r2SCAN predicts that a dilute Rh solute in YCu6O8 (Fm-3m) (remark: it replaces Y) has a solution enthalpy at the solid solubility limit of 0.46 eV, a ΔV of -10.5 Å³ per solute atom and a magnetic moment of the solute atom of -0.3 μ_B.
r2SCAN with HSE06 band edges predicts that Ti-site Co in titanium orthosilicate (F-43m) has an E(0/-) - E_VBM of 3.01 eV, an E_CBM - E(0/-) of 2.85 eV, an E(-/2-) - E_VBM of 5.13 eV and an E_CBM - E(-/2-) of 0.72 eV.